Calculations on zinc indate (ZnIn2O4) (space group #62) (at 4.5 gigapascals) with DFT-PBEsol yield a computed smallest direct gap of 0.768 eV.
Calculations on AgCu3Ni2Sn2 (space group #38) with MACE-MPA-0 (machine-learned potential) yield a formation energy per atom of -0.01 eV per atom.
With DFT-PBEsol, we obtain for In2GaAlO6 (space group #187) (remark: without LO-TO splitting) a highest-frequency Γ mode without LO–TO splitting of 718 cm^-1.
Calculations on AgCuIn4 (space group #97) (-2% equibiaxial strain in (110)) with DFT-PBEsol yield a relative change in the (110) interplanar spacing of 2.205 %.
With revPBE+D3(BJ), we obtain for ordered Sn0.25Ge0.75O2 (space group #65) (+2.4% axial strain in the [010] direction) a hole conductivity effective mass (directional harmonic mean) of 1.522 m0.
Calculations on CdGeH3F3 (space group #47) with DFT-PBE (remark: doubtful: it includes the strain energy of another functional's geometry) yield a formation energy per atom of -0.91 eV per atom.
When SnO2 (P42/mnm) is measured, the band gap is 3.5 eV (n-type electrode). With PBE+D3(BJ), we obtain for rutile tin(IV) oxide (at 6 gigapascals) a computed E_gap of 1.00 eV.
With DFT-PBEsol, we obtain for HfTiSi2O8 (space group #71) an effective mass of electrons of 0.80 m0.
Calculations on AuTe2I (space group #51) (+3% biaxial strain in (010), no Poisson relaxation) with DFT-r2SCAN yield an average nearest-neighbour interatomic distance of 2.924 Å, a smallest first-neighbour distance of gold of 2.725 Å and a longest center-to-vertex distance in the Au coordination polyhedron of 2.725 Å.
Calculations on MnCo2 (space group #164) with DFT (LDA) yield a volume of 9.7 Å³/atom.
With DFT-PBEsol, we obtain for GaAlNP (space group P3m1) (at 3 GPa) a ΔV/V of -2.568 %.
Calculations on Ta2MnFe (space group #123) with vdW-DF-C09 yield a magnetic moment of 0.18 μ_B/atom.
With MACE-MPA-0 (machine-learned potential), we obtain for Fe7PtMnNi5 (space group #99) a formation energy per atom of -0.03 eV per atom.
Calculations on rock-salt CdS (space group Fm-3m) (started as Pmmn) with DFT-PBE (remark: doubtful: it includes the strain energy of another functional's geometry) yield a relative energy vs. the sphalerite-type polymorph of 137.7 meV atom⁻¹.
With GW (G₀W₀@PBE), we obtain for FePI (space group #31) (+1% axial strain in the [010] direction) a computed smallest direct gap of 0.786 eV.
With HSE06@PBE, we obtain for Pb4SOSeTe (space group #6) a computed smallest direct gap of 1.366 eV.